Simulation summary

compound, symmetry, method, calculated band gap of the insulating spin channel [eV]
EuCe3O4Cl4, Pmm2, r2SCAN+U, 4.30
V6O13, C2/m, r2SCAN+U, 2.77
Np3PaRb4Te8, R-3m, r2SCAN+rVV10, 2.20
VBeRb2S4, Fddd, r2SCAN+rVV10, 2.73
TiAlEu2O6, P21/c, r²SCAN, 3.67
Pu2CuAcN4, Cmcm, r²SCAN, 1.80
EuAgRb2Cl6, Fm-3m, r2SCAN+rVV10, 4.39
Co3WP6O24, P1, r2SCAN+U, 1.79